Calculations on an unsupported 8-cation-layer (101) slab cleaved from ferroelectric o-HfO2 (Pca21) (polar axis [001], positive face: F⁻ added, negative face: O → F, 2 each per 36 Å²) with r2SCAN+rVV10 (remark: not checked against measurements; includes the effect of the field from its faces' net charge; it may have no barrier to the lower form; only metastable) yield an excess energy over the most stable geometry identified for the same slab of 32 meV per cation.